DFT results

Calculations on the ligand-exchange pathway from TiI4 + Al(CH3)2Cl to TiClI3 + Al(CH3)2I in the gas phase with collision-limit rate theory on ωB97M-V//ωB97X-D3(BJ) (remark: not checked against measurements; no saddle was found, and the real rate may be far lower) yield an upper bound on log₁₀(k∞/k_coll) at 100 °C of -0.1, an upper bound on log₁₀(k∞/k_coll) at 200 °C of -0.1, an upper bound on log₁₀(k∞/k_coll) at 300 °C of -0.1 and an upper bound on log₁₀(k∞/k_coll) at 400 °C of -0.1.
Calculations on vacant N site near the boundary between Al2O3 and GaN(0001) (0.9 Å into the GaN from interface 2, the N face, (000-1), of GaN against Al2O3, at a site bonded to 1 Al + 3 Ga) with TASK (remark: one site in one model; one charge is only metastable; the same calculation in HSE06 missed its lab check) yield an ε(0/-1) − E_VBM, GaN of 3.54 eV.
Calculations on MoOF4 adsorbed on amorphous Ta2O5 with 4.7 OH per nm² (1.27 nm² cell, gas at 10 Pa) with transition-state theory on rev-vdW-DF2//r²SCAN+rVV10 (remark: not checked against measurements; includes a surface proton's move; one patch of a glass that a learned potential made; the slab has a lower form) yield a lg θeq for molecular adsorption at 250 °C, with no reactions considered of -0.3.
With r²SCAN ΔSCF, we obtain for substitutional C on the O site adjacent to substitutional N on the O site in β-Ga2O3 (charge -1, on the O site with 3 Ga at 1.84 to 1.94 Å, atom: N with 1 C at 1.56 Å and 3 Ga at 1.92 to 2.00 Å, part of the defect) (remark: such values missed their lab check) a N 1s core-level shift with respect to N_O in the -1 charge state of 1.78 eV, an initial-state contribution to the N 1s core-level shift relative to substitutional N on the O site in charge state -1 of 1.78 eV and a final-state contribution to the N 1s core-level shift relative to N on the O site in charge state -1 of 0.00 eV.